LuCuSn [P63/mmc] by PBEsol+D3(BJ) → mean density of states in a window of roughly ±0.2 eV centred on E_F 0.349 states/eV per atom
Ti3TaMoAl [No. 139] by OFR2 → ΔE_f -0.14 eV/atom